V(Ga)[0] (site 2 of 2) in monoclinic gallium aluminum nitride Ga₃Al₄N₇ (C2/m, no. 12) (42-atom supercell) was studied in r2SCAN+rVV10, where its net spin magnetic moment per cell equals 3 μ_B and its highest spin magnetic moment among all atomic sites equals 0.278 μ_B.
Within MVS, Ta(U) in tetragonal UNCl (P4/nmm, no. 129) (1-in-8 replacement) is found to have a net spin magnetic moment per cell of 15 μ_B and a highest spin magnetic moment among all atomic sites of 2.045 μ_B.
Within SCAN+rVV10, Sb(Si) in monoclinic SiWO₅ (C2/c, no. 15) (1-in-4 replacement) is found to have a net spin magnetic moment per cell of 0.999 μ_B and a highest spin magnetic moment among all atomic sites of 0.183 μ_B.
Cl(O) (next to 3 Lu) in hexagonal lanthanum lutetium scandium oxide La₂LuScO₆ (P6̄m2, no. 187) (1-in-24 replacement) was studied in SOGGA, where its net spin magnetic moment per cell equals 1 μ_B and its highest spin magnetic moment among all atomic sites equals 0.147 μ_B.
Within HLE17, Ti(Ge) in rhombohedral GeAs₂Te₄ (R3̄m, no. 166) (1-in-4 replacement) is found to have a net spin magnetic moment per cell of 1.999 μ_B and a highest spin magnetic moment among all atomic sites of 1.480 μ_B.
Within DFT (PBEsol), Zn(Si) in tetragonal Ba₃SiO₅ (I4/mcm, no. 140) (1-in-4 replacement) is found to have a net spin magnetic moment per cell of 2 μ_B and a highest spin magnetic moment among all atomic sites of 0.228 μ_B.
Ti(Bi) (site 2 of 3) in triclinic bismuth sulfide Bi₂S₃ (P1̄, no. 2) (1-in-12 replacement) was studied in r2SCAN meta-GGA, where its net spin magnetic moment per cell equals 1 μ_B and its highest spin magnetic moment among all atomic sites equals 0.858 μ_B.
Within LC-ωPBE, Clᵢ[0] in rhombohedral scandium cobalt chloride Sc₇CoCl₁₂ (R3̄, no. 148) (40-atom supercell) is found to have a net spin magnetic moment per cell of 1 μ_B and a highest spin magnetic moment among all atomic sites of 0.419 μ_B.
Within mTASK, Ir(Co) in orthorhombic silver cobalt fluoride AgCoF₄ (Cmmm, no. 65) (1-in-4 replacement) (remark: not the ground state) is found to have a net spin magnetic moment per cell of 12 μ_B and a highest spin magnetic moment among all atomic sites of 3.247 μ_B.
Within GAM, Nᵢ[0] in trigonal strontium calcium silicide SrCaSi (P31m, no. 157) (27-atom supercell) (remark: doubtful) is found to have a net spin magnetic moment per cell of 0.064 μ_B and a highest spin magnetic moment among all atomic sites of 0.005 μ_B.
In substituting for Zr in ZrV2O7 (Pa-3) (1 in 4) was studied in TASK, where its net spin magnetic moment per cell equals 1 μ_B and its highest spin magnetic moment among all atomic sites equals 0.070 μ_B.
Agᵢ[0] in tetragonal potassium silver fluoride KAgF₄ (I4/mcm, no. 140) (24-atom supercell) was studied in TM, where its net spin magnetic moment per cell equals 1 μ_B and its highest spin magnetic moment among all atomic sites equals 0.130 μ_B.
Within r2SCAN+rVV10, Pt(Zn) in zinc blende ZnO (1-in-16 replacement) (remark: doubtful) is found to have a net spin magnetic moment per cell of 2.031 μ_B.
Within r2SCAN meta-GGA, V substituting for Ag in delafossite AgAlO2 (R-3m) (1 in 7) is found to have a net spin magnetic moment per cell of 3.926 μ_B and a highest spin magnetic moment among all atomic sites of 2.762 μ_B.
Within HSE06 hybrid DFT, Zr(In) in wolframite InNbO₄ (1-in-4 replacement) (remark: doubtful) is found to have a net spin magnetic moment per cell of 0.002 μ_B and a highest spin magnetic moment among all atomic sites of 0.103 μ_B.
Cl(S) (next to 2 Cu) in orthorhombic cesium copper bismuth sulfide CsCuBi₂S₄ (Cmcm, no. 63) (dopant: Cl, 12.5%) was studied in DFT (PBEsol) (remark: doubtful), where its net spin magnetic moment per cell equals 0.062 μ_B and its highest spin magnetic moment among all atomic sites equals 0.012 μ_B.